Computed values

When PdAgSn in P4/nmm, #129 is calculated with DFT (LDA) (remark: doubtful: it includes the strain energy of another functional's geometry), the heat of formation is -0.25 eV per atom.
We ran DFT-r2SCAN on PbO2 in Fm-3m and found that its heat of formation is -0.88 eV per atom. Experiment gives PbO2 (tetragonal, P42/mnm) a formation enthalpy of -277.4 kJ/mol (298 K).
We ran DFT-r2SCAN on CrFe<sub>3</sub> in P6<sub>3</sub>/mmc, #194 (remark: doubtful: it relaxed to a cell whose proportions differ from the given one's by over 8%) and found that its heat of formation is 0.21 eV per atom.
We ran MS2 on TaRu<sub>7</sub> in Fm-3m, #225 (remark: doubtful: it includes the strain energy of another functional's geometry) and found that its heat of formation is -0.01 eV per atom.
When HfTa<sub>2</sub>Si<sub>2</sub> in P4/mbm, #127 is calculated with DFT-PBEsol, the heat of formation is -0.71 eV per atom.
We ran LAK on Ti<sub>4</sub>RuAu in P4/mmm, #123 (remark: doubtful: it includes the strain energy of another functional's geometry) and found that its heat of formation is -0.43 eV per atom.
We ran TPSS on Ca<sub>3</sub>Y in P4/nmm, #129 (remark: doubtful: it includes the strain energy of another functional's geometry) and found that its heat of formation is 0.04 eV per atom.
We ran DFT-HSE06 on PtCoO2 in R-3m (remark: doubtful: it includes the strain energy of another functional's geometry) and found that its heat of formation is -1.11 eV per atom.
We ran DFT-PBEsol on ordered Ti<sub>0.5</sub>Zr<sub>0.5</sub>Al<sub>2</sub> in F-43m, #216 and found that its heat of formation is -0.43 eV per atom.
When YAu4Li2 in I4/mmm is calculated with PET-OMAD-S (machine-learned potential), the heat of formation is -0.65 eV per atom.
When VCoGe in P-43m, #215 is calculated with LAK (remark: doubtful: it includes the strain energy of another functional's geometry), the heat of formation is 0.09 eV per atom.
We ran SevenNet-0 (machine-learned potential) on Y<sub>2</sub>Zr<sub>2</sub>BiSb in Cmmm, #65 and found that its heat of formation is -0.70 eV per atom.